First-principles data

crystal  space group  system  method  remark  result
corundum Al2O3  -  Sn hopping between interstitial positions, neutral  HSE06 hybrid DFT  In r2SCAN a form with the displaced host atom further from the guest, or the host further rearranged, lies up to 0.4 eV below the lowest compact form  three-dimensional migration energy 2.19 eV
ZnTe  -  vacancy-assisted diffusion of substitutional Cl on Te sites, +3 charge state  r2SCAN meta-GGA  The guest and the vacancy have formal charges of one sign, so they may repel, and be kept together only by the definition; The lowest form's or the saddle's largest moves, in the smaller cell and then in HSE06, add up to over 0.8 Å, so HSE06's value is less sure  three-dimensional migration energy 1.42 eV; energy at the top of the highest solute-atom jump 0.48 eV
zinc-blende BAs  -  vacancy-assisted diffusion of substitutional S on As sites, neutral  CCSD(T) embedded in RPA+  In r2SCAN the search met a form with two or more host atoms on other elements' sites, 4.0 eV under the path's top; The program warned of excitonic_instability at the lowest form or on the highest hop, so an electronic state may not be the lowest; At the highest saddle the closed shell isn't the lowest electronic state; HSE06's own value at that k-point differs by 0.63 eV from that with the cell's usual sampling, so the defect's levels disperse or its state differs; The program warned of gap_may_close; The region's orbitals weren't clearly set apart from the rest in both structures, so the two regions may not be alike; The program warned of embedding_orbital_count_uncertain and gap_may_close; this method missed its lab check  three-dimensional diffusion barrier 6.11 eV
zinc-blende BN  -  vacancy-assisted diffusion of substitutional O on N sites, +2 charge state  r2SCAN meta-GGA  The guest and the vacancy have formal charges of one sign, so they may repel, and be kept together only by the definition  three-dimensional migration energy 6.93 eV; energy at the top of the highest solute-atom jump 5.76 eV
4H-SiC  -  Au hopping between interstitial positions, -1 charge state  r2SCAN meta-GGA  -  migration barrier within the (0 0 1) plane 1.56 eV; upper-bound migration barrier for 3D percolation 2.39 eV
monoclinic ZrO2  -  In hopping between interstitial positions, +1 charge state  HSE06 hybrid DFT  this method missed its lab check  migration energy within the (1 0 0) plane 2.07 eV
HfO2  Pca21  S migration by the interstitial mechanism, polar orthorhombic, charge +2  r2SCAN meta-GGA  -  migration barrier height along [0 0 1] 1.12 eV; upper bound on the migration barrier in the (0 1 0) plane 1.69 eV; upper-bound migration barrier for 3D percolation 1.70 eV
diamond-cubic C  -  B hopping between interstitial positions, +1 charge state  HSE06 hybrid DFT  In earlier runs, with the minimum in another orientation, r2SCAN's value in the smaller cell differed from the larger cell's by 0.24 eV  three-dimensional diffusion barrier 0.57 eV
enargite-type Cu3PS4  -  V_Cu migration, ion charge: 1, path: the easiest  r2SCAN on a learned potential's paths  -  diffusion energy barrier 0.80 eV
GaN  -  Al hopping between interstitial positions, +3 charge state  HSE06 hybrid DFT  this method missed its lab check  migration energy within the (0 0 1) plane 1.25 eV
GaAs  -  N hopping between interstitial positions, -1 charge state  r2SCAN meta-GGA  -  three-dimensional diffusion barrier 1.61 eV
ZnSe  -  vacancy-assisted diffusion of substitutional Be on Zn sites, -2 charge state  r2SCAN meta-GGA  -  three-dimensional migration energy 1.61 eV; energy at the top of the highest solute-atom jump 1.61 eV
ZrSiO4  I41/amd  Br migration by the interstitial mechanism, zircon-type, charge -1  HSE06 hybrid DFT  In r2SCAN a form with the displaced host atom further from the guest, or the host further rearranged, lies up to 1.1 eV below the lowest compact form  migration barrier height along [0 0 1] 0.15 eV
bixbyite Y2O3  -  Pt hopping between interstitial positions, neutral  HSE06 hybrid DFT  -  three-dimensional migration energy 1.62 eV
rutile TiO2  -  Mo hopping between interstitial positions, +6 charge state  r2SCAN meta-GGA  r2SCAN's barrier changed by +0.97 eV from the smaller supercell to the larger, so it may not be converged in the cell's size  migration barrier height along [1 -1 0] 1.18 eV; upper-bound migration barrier for 3D percolation 1.38 eV
hexagonal GeSb4Te7  P-3m1  V_Ge migration, ion charge: 2, path: the easiest  HSE06 on a learned potential's paths  -  diffusion energy barrier 1.56 eV